Computed values

Experiment gives LiEuH3 (Pm-3m) a Curie temperature of 37 K (cubic perovskite). When LiEuH3 [Pm-3m] is calculated with r2SCAN+U, the T_C is 53 K, the magnetic transition temperature (MFA) is 71 K, the Curie-Weiss temperature θ_CW is 71 K, the spin-wave bandwidth is 8.2 meV, the stiffness constant D in the magnon dispersion E = Dq² is 13 meV Å² and the magnetic exchange stiffness (A_ex) is 0.72 pJ/m.